{"compound": "CdZn2STeSe", "space_group": "I2_12_12_1", "method": "Stillinger-Weber (force field)", "bulk modulus B_0 [GPa]": 80}
{"compound": "Rh2AgSn4(10-11) surface", "space_group": "R-3m", "system": "10.9 Å thick film", "method": "TM", "work function φ [eV]": 4.34}
{"compound": "KNa2VSe4(100) surface", "space_group": "I-42m", "system": "7.5 Å thick film", "method": "BEEF-vdW", "ionization potential [eV]": 5.81}
{"compound": "ScCuSe2", "space_group": "C2/m", "system": "(001) surface, 11.7 Å film", "method": "DFT (LDA)", "remark": "doubtful: it includes the strain energy of another functional's geometry", "γ_surf [J m-2]": 0.40}
{"compound": "In4Sn2GaBi", "space_group": "P-4m2", "method": "PBEsol+D3", "remark": "doubtful: it includes the strain energy of another functional's geometry", "formation enthalpy [eV per atom]": 0.02}
{"compound": "NiNb2S6", "space_group": "C2/m", "system": "sheet, 2 layers", "method": "DFT-HSE06", "density of states within about 0.2 eV of the Fermi energy [states/eV per atom]": 0.091}
{"compound": "AlB2-type CrB2", "space_group": "P6/mmm", "system": "Re substituting for Cr, 1 in 8", "method": "DFT-HSE06", "density of states within about 0.4 eV of the Fermi energy [states/eV per atom]": 0.185, "electron spin polarization in an energy window around E_F [%]": 24.42, "total spin magnetic moment of the cell [μB]": 16.75, "largest local magnetic moment (spin contribution) [μB]": 2.579}
{"compound": "InGa4AlSb6(010) surface", "space_group": "Cm", "system": "6.5 Å thick film", "method": "MS0", "remark": "doubtful: it includes the strain energy of another functional's geometry", "γ_surf [J m-2]": 0.51}